Ga4Al4As7Sb (space group Pm), -2% uniaxial strain along [001] by GGA-PBEsol -> largest As–ligand distance in the first coordination shell 2.479 Å, average lateral strain 0.439 %
RbKAs2F12 (space group P-1), +0.8% biaxial strain in the (001) plane by GGA-PBEsol -> largest As–ligand distance in the first coordination shell 1.756 Å, strain perpendicular to the (001) plane -0.566 %
In2Ga3AlAs6 (space group Cm), +2% uniaxial strain along [100] by GGA-PBEsol -> largest As–ligand distance in the first coordination shell 2.648 Å, average lateral strain -0.433 %
In2GaAs2Sb (space group Imm2), +1.5% biaxial strain in the (001) plane by GGA-PBE -> largest As–ligand distance in the first coordination shell 2.700 Å, strain perpendicular to the (001) plane -1.485 %
Bi3AsO7 (space group P-1) by GGA-PBE -> largest As–ligand distance in the first coordination shell 1.993 Å
ordered NbAs0.5P0.5 (space group Pc), at 6 GPa by GGA-PBE -> largest As–ligand distance in the first coordination shell 2.584 Å, (V − V0)/V0 -3.158 %
ZnSnPAs (space group Pmm2), -0.5% uniaxial strain along [010] by GGA-PBE -> largest As–ligand distance in the first coordination shell 2.634 Å, average lateral strain 0.122 %
Ga2AlAs3 (space group Imm2), -1% biaxial strain in the (001) plane by GGA-PBEsol -> largest As–ligand distance in the first coordination shell 2.451 Å, strain perpendicular to the (001) plane 0.938 %
In2AlAsSb2 (space group Imm2), -3% biaxial strain in the (001) plane by GGA-PBE -> largest As–ligand distance in the first coordination shell 2.690 Å, strain perpendicular to the (001) plane 3.051 %
ordered AlP0.5As0.5 (space group Pm), +0.8% uniaxial strain along [010] by GGA-PBE -> largest As–ligand distance in the first coordination shell 2.480 Å, average lateral strain -0.197 %
MnMoAs2Cl2 (space group Cm), +2.4% biaxial strain in the (001) plane by rev-vdW-DF2 -> largest As–ligand distance in the first coordination shell 2.730 Å, strain perpendicular to the (001) plane -3.740 %
FeAs4 (space group C2/c), +4.5% biaxial strain in the (100) plane by GGA-PBEsol -> largest As–ligand distance in the first coordination shell 2.648 Å, strain perpendicular to the (100) plane -2.351 %
InGa3As3Sb (space group Cm), +3% uniaxial strain along [001] by r²SCAN -> largest As–ligand distance in the first coordination shell 2.634 Å, average lateral strain -0.665 %
In2Ga8As5Sb5 (space group Cm), +2% biaxial strain in the (001) plane by GGA-PBEsol -> largest As–ligand distance in the first coordination shell 2.646 Å, strain perpendicular to the (001) plane -1.669 %
AgHgAsS3 (space group Cc), +0.5% biaxial strain in the (001) plane by GGA-PBE -> largest As–ligand distance in the first coordination shell 2.333 Å, strain perpendicular to the (001) plane -0.440 %
In2AlAs3 (space group Cc), +1% biaxial strain in the (010) plane by GGA-PBEsol -> largest As–ligand distance in the first coordination shell 2.663 Å, strain perpendicular to the (010) plane -0.660 %